RPBE on r2SCAN geometries gives Sc solute in TiSi2 in Cmcm (chemical potentials bounded by the elemental phases or spontaneous vacancy formation, competing compounds not considered) (remark: the same calculation in r2SCAN missed its lab check; this route is in doubt) an equilibrium activation energy Q for diffusion via Ti vacancies in the Ti-rich limit, measured from its lowest-energy site of 7.19 eV and an activation energy for Ti-vacancy-mediated diffusion at equilibrium under Si-rich conditions, referenced to the most stable site of 5.78 eV.
r2SCAN+rVV10 predicts that a single Mn adatom on Os(0001) (remark: this method missed its lab check on barriers) has an activation energy for adatom hopping along the easiest direction of 0.201 eV.
r2SCAN+rVV10 with HSE06 band edges gives a Cr dopant on a Bi site (CrBi) in alpha-Bi2Se3 (best-case growth conditions for incorporation, μ_Cr = -1.02 eV and μ_Bi = 0 eV with the elemental standard states as zero) (remark: not checked against measurements) a formation energy at the VBM for charge state 0 of 0.59 eV and a defect formation energy E^f for a mid-gap Fermi level of 0.59 eV.
r2SCAN+rVV10 predicts that the reaction O-H* + ZnEt2 → O-ZnEt* + C2H6 (first ligand exchange) on hydroxylated α-Al2O3(0001), with 5.1 terminal OH and 5.1 bridging OH per nm² (calculated in a cell of 1.37 square nanometers) has a highest occupied orbital energy E_HOMO of the reacted slab (vacuum level at zero, any gaseous product desorbed) of -6.23 eV, a post-reaction slab LUMO (vs. vacuum, any volatile product removed) of -1.84 eV and a change in outward dipole moment per cell from the pre-reaction to the post-reaction surface (any gaseous product removed) of 0.62 e Å.
rev-vdW-DF2 gives outward diffusion of N at the Si-terminated PtSi(011) surface (axes b < a < c, 1.3 N atoms/nm², from its most stable site 2.37 to 4.73 Å deep to that up to 2.37 Å deep) (remark: not checked against measurements) an overall activation barrier Ea (not ZPE-corrected) of 0.90 eV, a barrier zero-point correction ΔZPE of -0.03 eV and a pre-exponential factor at 300 °C of 9.4e+12 s⁻¹.
rev-vdW-DF2 gives atomic fluorine incorporated interstitially just below the Al-terminated (100) facet of RuAl (7 F* per cell, areal density 9.8 nm⁻², weakest-binding one moved to its minimum-energy site 2.15–4.3 Å under the surface, other F* staying adsorbed) a maximum host-atom displacement induced by all F atoms in the cell of 0.91 Å and an energy cost of the host-lattice distortion caused by all F atoms in the cell together of 4.20 eV.
harmonic transition-state theory on optB88-vdW//rev-vdW-DF2 predicts that the reaction Rh(EtCp)(chd)* → Rh(chd)* + (EtCp)* on Rh(111) precovered with 1.3 (EtCp) per nm² (1.57 nm² cell, chd: 1,3-cyclohexadiene) (remark: the same calculation in rev-vdW-DF2 missed its lab check on clean surfaces' barriers; the path may rise further; any barrier to entering the layer is left out; only an estimate, as no saddle converged; may be too fast, as any rise to the separated fragments isn't counted) has a log10 of the reactive uptake coefficient at 300 °C, excluding site blocking by the layer of 0.0.
r2SCAN+rVV10 predicts that ZrCl4 adsorbate on a bare β-Si3N4(10-10) slab (molecular adsorbate, areal density 0.76 nm⁻²) (remark: the gap nearly closes, so it's sensitive to the cell and method; at best metastable, as a reacted form is lower in r2SCAN+rVV10) has a shortest Cl_ads–Si_surf bond distance of 2.37 Å and a largest-magnitude change in Zr-Cl bond length on adsorption (signed) of 0.127 Å.